AgCu2In intermetallic in P3m1 | MACE-MPA-0 (machine-learned potential) | lowest ω_opt(Γ) (< 0 if imaginary): 48.92 cm-1
Br1 Cs1 Ge1 I2 in Pmmm, biaxial ε∥ = +1%, (001) plane | r2SCAN meta-GGA | lowest ω_opt(Γ) (< 0 if imaginary): -126.5 cm-1